Simulation summary

| compound | space group | case | functional | remark | result |
|---|---|---|---|---|---|
| W3MoSe8 | Imm2 | substitutional In on the W site (In_W) (site 2 of 2), 1 in 6 | rVV10 | doubtful | net spin moment of the cell 0.373 μB; largest spin moment on one atom 0.060 μB |
| Mn2Sb(1 0 0) surface | P4/nmm | 7.7 Å film | GGA-PBEsol | not the ground state | mean distance to the nearest neighbour 2.585 Å; distance between the film's outermost nuclei 6.472 Å; shortest distance between two atoms 2.554 Å |
| NaLi2TlTe3 | P4/mmm | - | r²SCAN | - | shear modulus (Hill average) 9.51 GPa; Young's modulus (Hill average) 25.49 GPa |
| YRu2Si2 | I4/mmm | neutral vacant Si site (Va_Si), 25-atom cell | rev-vdW-DF2 | - | density of states within about 0.4 eV of the Fermi level 0.659 states/eV per atom |
| NbWTe4 | Cm | sheet, 1 layer | rVV10 | - | density of states within about 0.2 eV of the Fermi level 0.672 states/eV per atom |
| GaAlN2(11-20) surface | R3m | 6.3 Å film | GGA-PBE | - | mean distance to the nearest neighbour 1.854 Å; distance between the film's outermost nuclei 4.886 Å; shortest distance between two atoms 1.801 Å |
| W2Se3Te | P-3m1 | I substituting for Se (site 1 of 3), 1 in 18 | PBE+D3(BJ) | - | substitution energy 1.66 eV |
| TlAg3 | Fm-3m | - | MACE-MPA-0 (machine-learned potential) | - | volume 20.0 Å³/atom |
| SrLi4CTe(11-20) surface | R3m | 4.3 Å film | HSE06 | doubtful: the cells may differ in a second way, such as a distortion that only some of them made, so their differences needn't come from the stated change | ionization potential 3.26 eV |
| VPBr | P63mc | - | LDA | doubtful | density of states within about 0.4 eV of the Fermi level 0.713 states/eV per atom; spin polarisation near the Fermi level -1.77 % |
| GeSiO4(1 0 0) surface | Pmn21 | 5.6 Å film | PBE0@PBE | - | electron affinity 4.28 eV |
| InGa5N6 | P3m1 | neutral N vacancy (site 1 of 6), 36-atom cell | GGA-PBE | - | mean outward shift of the defect site's first shell of neighbours -0.039 Å; largest shift of a host atom 0.093 Å |